Computed values

hybrid DFT (HSE06) run on Ga₂InSbAs₂ in Cm, no. 8 (remark: doubtful: it includes the strain energy of another functional's geometry) finished: formation energy = -0.35 eV atom⁻¹
rev-vdW-DF2 run on Ge₅C₃ in R3m, no. 160 (remark: doubtful: it includes the strain energy of another functional's geometry) finished: formation energy = 0.50 eV atom⁻¹
r2SCAN+SOC run on Al₂NaKPo₃Te in C2, no. 5 finished: formation energy = -0.63 eV atom⁻¹
hybrid DFT (HSE06) run on HgAs₂ in Pna2₁, no. 33 finished: formation energy = -0.02 eV atom⁻¹